Simulation summary

| compound | space group | case | functional | remark | dissociative adsorption barrier of gas-phase CH4 (RPBE) [eV] | RPBE transition-state energy for CH4 dissociation [eV] |
|---|---|---|---|---|---|---|
| trigonal Nd4O5Se | P-3m1 | (01-12) facet | RPBE | on (01−12), C next to Nd, H to Nd and O | 0.89 | 0.89 |